| Compound | Symmetry | Case | Method | Result |
|---|---|---|---|---|
| BaNbB₄ | P6/mmm | at the lattice parameters of CaNbB₄ | HSE03 | mean density of states in a window of roughly ±0.2 eV centred on E_F 0.293 states/eV per atom |
| Lu₂ZnSi₂ | Immm | - | r²SCAN+SOC | mean density of states in a window of roughly ±0.2 eV centred on E_F 0.543 states/eV per atom |
| CaRuCuSi₂ | I4̄m2 | - | OFR2 | mean density of states in a window of roughly ±0.2 eV centred on E_F 0.544 states/eV per atom |
| YCuSi | P4/nmm | at p = 3 GPa | r2SCAN | mean density of states in a window of roughly ±0.2 eV centred on E_F 0.329 states/eV per atom |
| NiGaSi2O6 | R3 | - | PBEsol | mean density of states in a window of roughly ±0.2 eV centred on E_F 0.509 states/eV per atom; near-E_F spin polarization -96.22 %; largest local magnetic moment (spin contribution) 0.998 μB |
| RaN2 | C2/c | - | TPSS | mean density of states in a window of roughly ±0.2 eV centred on E_F 0.578 states/eV per atom |
| Zr2MnIr2CoAl2 | P-4m2 | - | PBEsol+SOC | mean density of states in a window of roughly ±0.2 eV centred on E_F 0.504 states/eV per atom; largest local magnetic moment (spin contribution) 0.002 μB |
| CaNiCoC2 | I-4m2 | - | r2SCAN | mean density of states in a window of roughly ±0.2 eV centred on E_F 0.628 states/eV per atom; G_Hill 49.74 GPa; VRH-averaged elastic modulus E 133.4 GPa; single-crystal elastic constant C11 296.4 GPa; single-crystal elastic constant C12 78.52 GPa; single-crystal elastic constant C13 79.27 GPa |
| Ba4SiGe3 | Cm | +1.6% uniaxial strain along [010], other dimensions held | HSE06 | mean density of states in a window of roughly ±0.2 eV centred on E_F 0.212 states/eV per atom; strain-induced change in total energy 1.668 meV atom⁻¹; applied uniaxial stress (σ > 0 for tension) 0.997 GPa |
| Ti₄NiAg | P4/mmm | (110) plane strained biaxially by +2%, remaining dimensions unchanged | r2SCAN | mean density of states in a window of roughly ±0.2 eV centred on E_F 0.709 states/eV per atom; strain-induced change in total energy 10.82 meV atom⁻¹; average in-plane stress (σ_xx + σ_yy)/2 (tensile > 0) 5.184 GPa |
| TaNbN₂ | Cm | at p = 3 GPa | r2SCAN | mean density of states in a window of roughly ±0.2 eV centred on E_F 0.245 states/eV per atom |
| Sr₄Hg₃Ga | Pmm2 | - | rVV10 | mean density of states in a window of roughly ±0.2 eV centred on E_F 0.940 states/eV per atom |